Calculated properties

Within r²SCAN+rVV10, an unsupported (010) nanosheet comprising 6 cationic layers of orthorhombic Pca21-ZrO₂ (top and bottom surfaces each with 2 adsorbed NH₃ per 27 Å² cell, polar direction c) (remark: not checked against measurements; sensitive to the arrangement of H; the k-mesh can miss a band edge) is found to have an electron affinity E_vac − E_C (bulk E_C, avg. of both faces) of 0.95 eV.

Within LAK on r²SCAN geometries, an In atom (neighbours O at 2.03, 2.13, 2.16 and 2.54 Å; nearest metal Zn at 3.02 Å; 1.86 Å from the defect) with the most spin in its sphere at an O vacancy (charge +1; the missing O was bonded to 4 In; nearest metals In at 1.9 Å, In at 2.0 Å, In at 2.5 Å, Zn at 2.9 Å and In at 3.0 Å) in amorphous In-Zn oxide (In:Zn = 1:2) (remark: a learned potential made the glass; it may ionize in a larger cell; this form is never the stable one in HSE06) is found to have an integrated s spin density within the atom's PAW sphere of 0.091 electrons, a p contribution to the atom's net spin in its projector augmented-wave (PAW) sphere of 0.066 electrons and a spin-up minus spin-down d occupation in the atom's PAW sphere of 0.004 electrons.

Within r²SCAN, an H atom (neighbours Zn at 1.70 Å (which has 4 O); nearest O at 2.32 and 2.50 Å) with the most spin in its sphere at interstitial H (charge 0; as H on metal; nearest metals Zn at 1.7 Å, Zn at 2.8 Å, Ga at 2.9 Å, In at 3.2 Å and In at 3.3 Å) in amorphous oxide with a metal composition of In:Ga:Zn = 2:1:2 (remark: a learned potential made the glass; the structure isn't a minimum in HSE06; this form is never the stable one in HSE06) is found to have an integrated s spin density within the atom's PAW sphere of 0.255 electrons.

Within r²SCAN+rVV10, perovskite BaTiO3 with 1 Ge for Ti in 8 formula units (stress-free, space group R3m) (remark: not checked against measurements) is found to have a maximum O displacement from the ideal position of 0.05 Å.